DFT results

crystal  space group  theory  magnetic moment [μB per atom]
Rb4Ce3YSe8  R-3m, rhombohedral  r2SCAN+rVV10  0.06